First-principles data

crystal & space group & case & method & remark & result \\
\hline
Cu2ZrTe2Se & C2/m & holes & r²SCAN + spin-orbit coupling & The undoped crystal's own electrons and holes change the coefficient by 10 μV/K or more up to 10¹⁸ per cm³ at 300 K, up to 10¹⁹ at 600 K and up to 10²⁰ at 900 K, and the second set's often at heavier doping and lower temperature too. Those values hang on the gap, and on giving electrons and holes the same relaxation time. r2SCAN usually makes a gap too narrow. HSE06 gives these bands a gap of 0.60 eV & Seebeck coefficient at 300 K (doping 1e+18 per cm³) 388 μV/K; Seebeck coefficient at 300 K (doping 1e+19 per cm³) 216 μV/K; Seebeck coefficient at 300 K (doping 1e+20 per cm³) 73 μV/K; Seebeck coefficient at 300 K (doping 1e+21 per cm³) 34 μV/K \\
SrAgAlF6 & P-31c & electrons & r²SCAN + spin-orbit coupling & - & Seebeck coefficient at 300 K (doping 1e+18 per cm³) -426 μV/K; Seebeck coefficient at 300 K (doping 1e+19 per cm³) -232 μV/K; Seebeck coefficient at 300 K (doping 1e+20 per cm³) -78 μV/K \\